Calculated properties

We ran rev-vdW-DF2//r²SCAN+rVV10 on the removal of one surface atom as GeCl2(g) on initially bare Ge(100), with buckled dimers (p(2×2)), after adsorbing 9.4 Cl per nm² (1.28 nm² cell) (remark: not checked against measurements; a rebuilt layer, which a real surface needn't reach; an upper bound) and found that its ΔE_rem (minimum over sites found, any ligands supplied by the surface) is 0.61 eV.